Simulation summary

## thermal ALD of CuAl2 on Al-terminated θ-CuAl2(001) from Cu(hfac)(cod), then Al(CH3)3, then H2, doses: 10 Pa for 2 s then 100 Pa for 10 s then 100 Pa for 10 s, with 5 s purges, cod: 1,5-cyclooctadiene, hfac: hexafluoroacetylacetonate
a mean-field microkinetic model on r2SCAN+rVV10//rev-vdW-DF2 (worse than guessing on published processes) results
remark: this model missed its lab check; the precursor already loosens a ligand as it lands; the model has no sink for the precursor's carbon, so any that stays limits growth; saturation is unsure, as dense layers rebuild the surface; no growth of CuAl2, with solid C favoured; that may be false, as this functional puts deposition too far uphill; not yet steady
net Al GPC at 200 °C: 0.00 atoms/nm²
net Cu GPC at 200 °C: 0.00 atoms/nm²

## thermal ALD Al3Ta film grown on the Al-terminated (110) face of Al3Ta by pulsing Ta(C5H5)(CO)4 first and Al(C2H5)3 second, doses: 10 Pa for 2 s then 100 Pa for 10 s, with 5 s purges
a mean-field microkinetic model on rev-vdW-DF2 (worse than guessing on published processes) results
remark: this model missed its lab check; the model has no sink for the precursor's carbon, so any that stays limits growth; the cycles deposit an excess of the co-reactant's metal, with solid C favoured; the co-reactant alone keeps depositing its own metal
net Al GPC at 400 °C: 8.3 atoms/nm²